With PBEsol+U, we obtain for HfO8Sn3 (Cmmm, #65) a mean atomic volume of 12 Å3/atom. Calculations on B2FeNi (Amm2, #38) (biaxially strained by +1.2% in the (001) plane) with MACE-MPA-0 (machine-learned potential) yield a mean atomic volume of 8 Å3/atom. Calculations on BiCo2Li3O6 (C2/m, #12) with PBE+U yield a mean atomic volume of 10 Å3/atom. With PET-OMat-S (machine-learned potential), we obtain for CoCuNi2 (F-43m, #216) a mean atomic volume of 11 Å3/atom. With DFT (PBEsol), we obtain for NbO8TaW2 (Cmm2, #35) (biaxially strained by +1% in the (010) plane) (remark: doubtful: the cells may differ in a second way, such as a distortion that only some of them made, so their differences needn't come from the stated change) a mean atomic volume of 12 Å3/atom. Calculations on FeS4Ta (P-6m2, #187) (biaxially strained by +1.5% in the (0001) plane) with PBE+D3(BJ) yield a mean atomic volume of 18 Å3/atom. Calculations on F6Na2Ni (Fm-3m, #225) with PET-OMat-S (machine-learned potential) yield a mean atomic volume of 12 Å3/atom. With MACE-MPA-0 (machine-learned potential), we obtain for ScGa5Al2O12 (R3) a mean atomic volume of 10 Å3/atom.